Simulation summary

Compound	Symmetry	Functional	Remark	Result
intermetallic La2Ir3CuAl4	P-4m2, No. 115	PET-OMat-S (machine-learned potential)	without LO-TO splitting	top optical phonon 332 cm⁻¹
C5H13Cl3N2Cd	P21	HLE17	-	mean electron mass 1.67 electron masses
TaNbC2 (tantalum niobium carbide)	Pm, No. 6	SCAN	-	computed band gap 0.00 eV
Sc2TiO (scandium titanium oxide)	P63/mmc, No. 194	DFT-PBEsol	-	density of states within about 0.2 eV of the Fermi level 0.852 states/eV per atom